Computed values

DFT (r2SCAN) predicts that Pd at the Σ17 (530)[001] symmetric tilt grain boundary in bcc Mo (substituting for Mo 1.9 Å from the boundary plane, one solute atom per 0.87 nm²) (remark: this method missed its lab check) has a segregation energy relative to a substitutional site in bulk Mo (negative = favorable segregation) of -0.87 eV.